[HSE06 on r2SCAN geometries] non-crystalline Ga-Zn oxide of metal composition Ga:Zn = 1:5, Zn atom (bonded to 5 O; 3.73 Å from the defect) at an O vacancy (charge 0; the missing O was bonded to 2 Ga and 1 Zn; nearest metals Ga at 1.3 Å, Ga at 1.5 Å, Zn at 2.6 Å, Zn at 3.1 Å and Zn at 3.1 Å) (remark: such values missed their lab check; a learned potential made the glass): quadrupole coupling C_Q of ⁶⁷Zn = 28.9 MHz
[LAK on r2SCAN geometries] non-crystalline Ga-Zn oxide of metal composition Ga:Zn = 1:1, Zn atom (neighbours O at 1.87, 1.92, 2.02 and 2.08 Å; nearest metal Zn at 2.69 Å; 2.59 Å from the defect) at interstitial H (charge +1; as a hydroxyl; nearest metals Zn at 2.3 Å, Zn at 2.4 Å, Zn at 2.4 Å, Zn at 2.6 Å and Ga at 3.6 Å) (remark: such values missed their lab check; a learned potential made the glass): quadrupole coupling C_Q of ⁶⁷Zn = 20.5 MHz, field-gradient asymmetry η = 0.79
[r2SCAN] non-crystalline In-Zn oxide of metal composition In:Zn = 1:5, Zn atom (neighbours O at 1.91, 1.95, 1.98 and 2.02 Å; nearest metal Zn at 2.66 Å; 3.19 Å from the defect) at an O vacancy (charge +2; the missing O was bonded to 2 In and 2 Zn; nearest metals In at 2.2 Å, Zn at 2.2 Å, In at 2.4 Å, Zn at 2.5 Å and Zn at 3.2 Å) (remark: such values missed their lab check; a learned potential made the glass; the structure isn't a minimum in HSE06): quadrupole coupling C_Q of ⁶⁷Zn = 22.7 MHz, field-gradient asymmetry η = 0.57
[LAK on r2SCAN geometries] non-crystalline In-Zn oxide of metal composition In:Zn = 1:3, Zn atom (bonded to 4 O; 2.92 Å from the defect) at an O vacancy with one H 2.1 Å away (charge -1; as H on metal; the missing O was bonded to 2 In and 2 Zn; the metals nearest to the vacant site are Zn at 1.7 Å, In at 2.0 Å, Zn at 2.3 Å, In at 2.6 Å and Zn at 2.6 Å) (remark: such values missed their lab check; a learned potential made the glass; it may ionize in a larger cell; metals trap two of the electrons, and in HSE06 such forms are almost never as stable as charge +1): quadrupole coupling C_Q of ⁶⁷Zn = -14.5 MHz
[LAK on r2SCAN geometries] non-crystalline Ga-Zn oxide of metal composition Ga:Zn = 1:2, Zn atom (bonded to 4 O; 3.32 Å from the defect) at an O vacancy with one H 3.9 Å away (charge -1; as H on metal; the missing O was bonded to 4 Zn; the metals nearest to the vacant site are Zn at 1.6 Å, Zn at 1.8 Å, Zn at 1.9 Å, Zn at 2.1 Å and Zn at 2.9 Å) (remark: such values missed their lab check; a learned potential made the glass; it may ionize in a larger cell; metals trap two of the electrons, and in HSE06 such forms are almost never as stable as charge +1; the sign means little, as η is near 1): quadrupole coupling C_Q of ⁶⁷Zn = 31.5 MHz
[HSE06 on r2SCAN geometries] non-crystalline In-Zn oxide of metal composition In:Zn = 1:2, Zn atom (bonded to 4 O; 3.91 Å from the defect) at interstitial H (charge -1; as H on metal; nearest metals Zn at 1.9 Å, In at 1.9 Å, Zn at 1.9 Å, Zn at 3.2 Å and Zn at 3.2 Å) (remark: such values missed their lab check; a learned potential made the glass; usually not the lowest form at this charge; includes a lasting rearrangement of the glass): quadrupole coupling C_Q of ⁶⁷Zn = 24.0 MHz